Simulation summary

r2SCAN + one-dimensional multiphonon theory with HSE06 coupling gives a substitutional fluorine impurity at the carbon site neighboring a silicon vacancy (F$_{C}$–V$_{Si}$) in 4H-CSi [P6$_3$mc] (hk pair with h on the Si sublattice and k on the C sublattice, net magnetic moment 1 μB when the charge is +2 and 2 μB when it is +1) (remark: may be a broken-symmetry spin state; such values missed their lab check badly, and real capture can be far faster) a direct MPE hole capture cross section at 300 K (initial charge +1) of 7.5e-18 cm².
LAK gives BaRu2P2 [I4/mmm] (r2SCAN structure) a G/A (ballistic) across (001) of 0.212 ×10¹⁵ S/m², a G/A (ballistic) across (100) of 0.357 ×10¹⁵ S/m², a G/A (ballistic) across (110) of 0.349 ×10¹⁵ S/m², a G/A (ballistic) across (101) of 0.349 ×10¹⁵ S/m² and a G/A (ballistic) across (111) of 0.343 ×10¹⁵ S/m².
r2SCAN predicts that an O atom (bonded to 2 Ga and 2 Zn; 3.01 Å from the defect) at interstitial H (charge +1; as a hydroxyl; nearest metals Zn at 2.4 Å, Zn at 2.5 Å, In at 2.7 Å, Ga at 2.7 Å and Zn at 2.8 Å) in amorphous InGaZnO4 (cooled at 3 K/ps) (remark: such values missed their lab check; a learned potential made the glass; includes a lasting rearrangement of the glass) has an oxygen-17 quadrupolar coupling C_Q of -2.88 MHz and an asymmetry parameter η of the electric field gradient tensor of 0.26.
PBEsol on r2SCAN geometries predicts that the intrinsic stacking fault on (111) in Pt [Fm-3m] (under 2% compressive biaxial strain in the plane) (remark: not checked against measurements) has a planar fault energy of 239 mJ/m².
CCSD(T)//ωB97X-D3(BJ) predicts that the gas-phase ion-pair formation e⁻ + InMe(iBu) → In(iBu)⁺ + CH3⁻ + e⁻ (remark: not checked against measurements) has a 0 K thermochemical threshold energy of 7.93 eV.
PBE0-D3(BJ)/SMD//B3LYP-D4 gives the breaking of the Ga-As bond in a cluster model of GaAs, Ga(OH)$_2$(H$_2$O)-AsH$_2$, on reaction with H$_3$PO$_4$ in the aqueous phase (1 M etchant, 6 more waters treated explicitly, bond from the metal to the incoming group forms first) (remark: this method missed its lab check; a structure keeps a stray imaginary mode; includes the metal's uptake of water; the metal may hold too few waters) a Gibbs free energy change from the separated reactants to the product complex at 25 °C of -25.7 kJ/mol.
r2SCAN+rVV10 gives the reaction [C3H4F3S]* + MoCl5 → Cl* + [C3H4F3S]MoCl4 at a full inhibitor layer of CF3C2H4SH (bound by CF3C2H4SH + NH2* → C3H4SF3* + NH3; 3.4 per nm²), less one molecule per cell, on NH$_2$/NH-terminated amorphous Si$_3$N$_4$ (4.3 NH$_2$/nm², 4.3 NH/nm²) (slab cell with a surface area of 1.16 nm²) (remark: not checked against measurements; its edge-sharing tetrahedra may be unusually reactive; one patch of a glass that a learned potential made; the reference layer relaxed to a lower form; the slab has a lower form) a ΔE‡ relative to the separated reactants of 0.11 eV, an activation barrier from the adsorbed state of 1.20 eV, an adsorbed-product state energy with respect to the isolated reactants of -1.17 eV and an energy of the separated products relative to the separated reactants of -0.22 eV.
r2SCAN ΔSCF on r2SCAN+rVV10 geometries gives a surface Hf atom (bonded to 6 O, and to O of the adsorbate; 1.8 Å below the adsorbate-free surface's top heavy atom; one of 2 alike) beside reacted tBuCOOH (split into C5H9O2 (on Hf) and H (on O)) on hydroxylated monoclinic HfO$_2$ ($\bar{1}$11) facet with 2.3 terminal OH and 2.3 μ-OH groups per nm² (surface concentration Γ = 0.76 nm⁻²) (remark: its lab check passed, but had no case like this; its calibration, in a metal, may not carry over; other products may be lower; less sure for a transition metal in a compound) a BE(Hf 4f7/2) relative to E$_{vac}$ of the surface prior to adsorption (single-line experimental calibration) of 21.43 eV.
LAK on r2SCAN geometries predicts that an O atom (bonded to 2 In, 1 Ga and 1 Zn at 1.84 to 2.25 Å) in a-In–Ga–Zn–O with cation ratio In:Ga:Zn = 2:1:1 (non-defective cell, melt-quench realization 2) (remark: such values missed their lab check; a learned potential made the glass; the sign means little, as η is near 1) has an oxygen-17 quadrupolar coupling C_Q of -2.86 MHz.
r2SCAN gives missing O atom with N added, near the boundary of amorphous Al$_2$O$_3$ on amorphous In$_3$GaZn$_2$O$_8$ (2.6 Å from interface 1 on the amorphous In$_3$GaZn$_2$O$_8$ side) (remark: one site in one model; the defect moves or rebonds away from this site; a lower structure may be missing; includes a wider rearrangement of the stack; not checked against measurements) a reaction energy of passivation with N$_2$ as the atomic reservoir, E$_F$ at midgap of amorphous In$_3$GaZn$_2$O$_8$ (negative if exothermic) of 2.23 eV and a passivation energy relative to NH$_3$ less 3/2 H$_2$, E$_F$ at midgap of amorphous In$_3$GaZn$_2$O$_8$ (negative if exothermic) of 3.22 eV.
r2SCAN gives amorphous gallium zinc oxide (1:2 Ga:Zn) with one O replaced by N (O site with Ga–O = 1.82 Å and Zn–O = 1.92, 1.99 Å before defect formation, E$_F$ = E$_{CBM}$, chemical potentials from ½N$_2$ and ½O$_2$) (remark: a learned potential made the glass; not checked against measurements, and a related check on crystals missed; one site in one model) an E$_f$ (q = -1) of 3.80 eV.
RPBE on r2SCAN+rVV10 geometries gives a P4mm BaTiO$_3$(001) ferroelectric capacitor with RuO$_2$-terminated SrRuO$_3$(001) top and bottom electrodes in short circuit (ferroelectric thickness 21 cation layers, BaO terminal planes, cubic perovskite SrRuO$_3$ contacts strained to match the film, ideally abrupt interfaces, one domain) (remark: the same calculation in HSE06 missed its lab check; sensitive to spin; a band edge is near the Fermi level in r2SCAN+rVV10, so carriers may spill into the film) an electron Schottky barrier height with polarization pointing away from the interface of 0.89 eV, an electron barrier Φ$_e$ at the interface with positive bound polarization charge of 0.11 eV, a Schottky barrier for holes Φ$_{Bp}$ (P away from the contact) of 1.00 eV and a Schottky barrier for holes Φ$_{Bp}$ (P toward the contact) of 1.79 eV.
transition-state theory on rev-vdW-DF2//r2SCAN+rVV10 predicts that (tert-butyl)(dimethylamino)dimethylsilane adsorbed on amorphous SiO$_2$ with 4.1×10¹⁴ OH/cm² (slab cell with a surface area of 1.45 nm²) (remark: not checked against measurements; one patch of a glass that a learned potential made; the slab has a lower form) has an Arrhenius activation energy E$_a$,des for desorption of the intact molecule, T = 250 °C of 0.91 eV, a log10 of the molecular desorption rate constant in s⁻¹ at 150 °C of 8.5, a log10 of the molecular desorption rate constant in s⁻¹ at 250 °C of 10.6, a log10 of the molecular desorption rate constant in s⁻¹ at 350 °C of 12.0 and a log10 of the molecular desorption rate constant in s⁻¹ at 450 °C of 13.0.
PBEsol predicts that SrTiO$_3$ in the perovskite structure with 1 vacant Sr site and 1 vacant O site for every 4 formula units (stress-free P1 cell, most stable ordering found, pseudocubic frame with a ≤ b ≤ c) (remark: the same calculation in r2SCAN+rVV10 missed its lab check; functionals disagree on whether it's polar; the cell is polar, so this may be a frozen ferroelectric's response; omits the quantum motion that keeps real SrTiO3 non-polar) has a soft-mode frequency ω$_s$ in the a direction of 231 cm^-1, a soft-mode wavenumber along b of 347 cm^-1, a soft phonon frequency for polarization along c of 107 cm^-1, an a-axis soft-mode contribution normalized to the a-axis ionic dielectric constant of 0.30, a relative contribution of the soft mode to the lattice dielectric constant along b of 0.27 and a soft-mode fraction of the ionic dielectric constant along c of 0.20.
ωB97M-V/SMD//B3LYP-D4 with 12 explicit outer waters and a learned potential's vibrations gives the conversion of [ReO$_3$Cl(H$_2$O)$_2$] (OC-6, S = 0) into [ReO$_3$Cl(H$_2$O)] (TBPY-5, S = 0) under aqueous conditions (balancing H2O in the liquid state) (remark: not checked against measurements; unsure by about 10 kJ/mol) a ΔG° at 25 °C of 43.0 kJ/mol.
r2SCAN gives La-substituted wurtzite GaN (33.3% cation-site substitution) ((0001) epitaxial film, +2% biaxial strain, alloy modeled by one Ga$_{32}$La$_{16}$N$_{48}$ SQS) (remark: the same calculation in r2SCAN+rVV10 missed its lab check) a high-frequency relative permittivity ε$_∞$ perpendicular to c of 6.89 and an ε$_∞$ parallel to c of 6.76.
HISS predicts that a silicon dangling bond back-bonded to three silicon atoms near the interface of Si$_2$N$_2$O with Si(001) (1.0 Å into the Si from interface 2, total charge 0, reaction: Si• + H2 → Si-H + H) (remark: one path at one site in one model; the released atom ends up bonded, not free; an end point may not be fully relaxed; the same calculation in HSE06 missed its lab check) has a formation energy of the initial state from the neutral dangling bond and gas-phase H$_2$ of 0.59 eV, an E$_{TS}$ relative to neutral DB + H$_2$(g) of 1.47 eV and an E(separated products) − E(separated reactants) of 1.16 eV.
r2SCAN-D4//ωB97X-D3(BJ) gives the dipolar dissociation (DD) channel e⁻ + Ni(CO)(PF$_3$) → [PF$_3$]⁻ + [Ni(CO)]⁺ + e⁻ (gas phase) (remark: not checked against measurements; the double hybrid and the other functionals disagree) a 0 K thermochemical threshold energy of 10.12 eV.
HSE06 on r2SCAN geometries gives a Zn atom (neighbours O at 1.99, 2.02, 2.07, 2.10 and 2.21 Å; nearest metal Ga at 2.88 Å; 4.77 Å from the defect) at an O vacancy (charge +1; the missing O was bonded to 1 In, 1 Ga and 1 Zn; nearest metals Ga at 1.9 Å, Zn at 2.0 Å, In at 2.9 Å, Ga at 3.1 Å and Ga at 3.2 Å) in amorphous In-Ga-Zn oxide (In:Ga:Zn = 1:2:1) (remark: a learned potential made the glass; this form is never the stable one in HSE06) a s-like net spin within the atom's PAW radius of 0.001 electrons, a p component of the local spin magnetization in the PAW sphere of 0.002 electrons and a d-orbital spin population in the atom's PAW sphere of 0.001 electrons.
HSE06+rVV10 on r2SCAN+rVV10 geometries predicts that one Mo atom on free-standing graphene with a single C vacancy, at 4% biaxial tension (remark: the same calculation in r2SCAN+rVV10 missed its lab check) has an E$_{sheet}$ + E$_{free}$ atom − E$_{sheet}$+atom at the most stable site of 8.17 eV, an energy at the penetration transition state, referenced to the free atom of -5.60 eV, a most favorable site energy, adatom on the perfect sheet as reference of -7.74 eV and an energy at the through-sheet saddle point with respect to an adatom on the defect-free sheet of -5.17 eV.
ωB97M-V//ωB97X-D3(BJ) gives Ir(PF$_3$)⁺(g) → Ir(g) + PF$_3$⁺(g) (remark: not checked against measurements; includes a large, rough spin-orbit shift) a dissociation energy at 0 K of 5.61 eV.
r2SCAN+rVV10 predicts that HfO$_2$ (polar orthorhombic Pca2₁) doped with Mg on 3.12% of the cation sublattice and charge-balanced by vacancies on 1.56% of O sites (ε$_{biax}$ = -2%, (001) film, one Hf$_{31}$MgO$_{63}$ SQS, monodomain, axes: 1 long, 3 along P (P = 0 in fluorite)) (remark: not checked against measurements) has a stiffness matrix element C11 of 461 GPa, a stiffness matrix element C22 of 414 GPa, a stiffness matrix element C33 of 437 GPa, a stiffness matrix element C23 of 155 GPa, a stiffness matrix element C13 of 144 GPa and a stiffness matrix element C12 of 202 GPa.
PBEsol gives the junction of (111)-oriented fcc copper with (112)-oriented I4/mmm-phase Pt$_2$Si (sequence from the lowest layer up, 16:4 near-coincidence of surface cells, strains within 2.4%, 10° rotation between one crystal's close-packed rows and the next's) (remark: the same calculation in r2SCAN missed its lab check; an idealized interface) a W$_{ad}$ of the Cu/Pt$_2$Si interface with Cu below of 2.68 J m⁻².
rev-vdW-DF2//r2SCAN+rVV10 predicts that the reaction Al* + 3 F* + 2 H(Me2amd)(g) → Al vacancy + AlF(Me2amd)2(g) + 2 HF(g) (Me2amd = N,N'-dimethylacetamidinate) at a top Al atom (originally bonded to 5 F) on amorphous AlF$_3$ model (A = 1.39 nm² per surface cell) (remark: r2SCAN+rVV10 missed its lab check on which materials etch; one site of one small amorphous model) has an energy change of the overall reaction per etched atom of 3.93 eV.
rev-vdW-DF2//r2SCAN+rVV10 gives HCl on mono-Cl-terminated Si(100)-(2×1), both dimer atoms carrying one Cl each (undissociated, 0.85 molecules/nm²) (remark: not checked against measurements) an energy of adsorption, negative when adsorption is favorable of -0.13 eV.
PBE0-D3(BJ)//ωB97X-D3(BJ) predicts that the gas-phase ion-pair formation e⁻ + TeMe(vinyl) → TeMe⁻ + C2H3⁺ + e⁻ (remark: not checked against measurements) has a 0 K thermochemical threshold energy of 9.71 eV.
HSE06-D3(BJ)//r2SCAN+rVV10 predicts that MoCl5 adsorbed on a full inhibitor layer of butanethiol (bound by BuSH + OH* → C4H9S* + H2O; 4.1 per nm²) on amorphous WO3 with 4.1 OH per nm² (a model of tungsten's native oxide) (1.46 nm² cell) (remark: not checked against measurements; one patch of a glass that a learned potential made) has an adsorption energy for molecular (undissociated) adsorption, negative if favourable of -0.80 eV.
r2SCAN+rVV10 predicts that ZrO$_2$ + 12.5 at.% In + 12.5 at.% Nb (cation basis), orthorhombic Pbca, antipolar (no applied stress, one SQS realization with cell contents Zr$_{24}$In$_4$Nb$_4$O$_{64}$) has an effective coordination number of O of 3.4 and an average length of bonds to O of 2.134 Å.
r2SCAN with HSE06 band edges predicts that Sn on Zn's site in zinc-blende ZnSe [F-43m] has a ZPL of the conduction-band-to-defect transition (initial charge state +2) of 1.33 eV, a lattice relaxation energy for electron capture by the +2 charge state of 0.56 eV, an avg. phonon energy (e⁻ capture at q = +2) of 24 meV, a lower limit of the Huang-Rhys parameter for electron capture at q = +2 of 23.1, a classical barrier height E$_b$ for radiationless electron capture at defect charge +2 of 0.26 eV and a photoluminescence linewidth at 300 K for recombination of a conduction-band electron with the defect in charge state +2 of 0.42 eV.
HSE06 ΔSCF on r2SCAN+rVV10 geometries predicts that an F atom (bonded to Al of the surface; F-surface Al 1.69 Å; one of 2 alike) of reacted SF6 (split into F3S (on N) and 3 × F (on Al)) on clean AlN(10$\bar{1}$0) (surface concentration Γ = 1.08 nm⁻²) (remark: not checked against measurements; other products may be lower) has an E$_B$(F 1s) − E$_B$(F 1s, F bonded to S in SF$_6$ gas) of -5.25 eV.
PW6B95-D3(BJ)//ωB97X-D3(BJ) predicts that the gas-phase oxidative addition TaHCp2 + H2 → TaH3Cp2 (remark: the same calculation in ωB97M-V missed its lab check on transition metals' reaction enthalpies; strong spin-orbit coupling is left out) has an enthalpy of reaction at 298 K of -121.7 kJ/mol.
TASK on r2SCAN geometries predicts that InP (F-43m) with S on 3.12% of the P sites (6.1×10²⁰ cm⁻³) (periodic array of neutral dopants, at the undoped r2SCAN+rVV10 lattice, no spin-orbit coupling) (remark: not checked against measurements) has a VBM shift upon doping, with host-core alignment of -0.067 eV, a spectral weight P$_{Km}$(k) of the valence band edge state of 98 %, a S character at the top of the valence band of 1.1 %, a shift of the conduction band minimum on doping, referenced to the host atomic cores of -0.138 eV, an unfolded spectral weight of the conduction band minimum of 92 % and a S contribution to the conduction band minimum of 2.8 %.